First-principles data

formula; system; theory; remark; ΔE of reaction with adsorbates at infinite separation [eV]
the reaction RuO(cod)* → Ru(cod)* + O* on Ru(0001); cod: 1,5-cyclooctadiene; optB88-vdW//rev-vdW-DF2; this method puts whole depositions too far uphill; -0.10
Mo(CH2CHCH2)3* → Mo(CH2CHCH2)2* + CH2CHCH2* on Mo(110); -; r2SCAN+rVV10//rev-vdW-DF2; this method puts whole depositions too far uphill; -1.43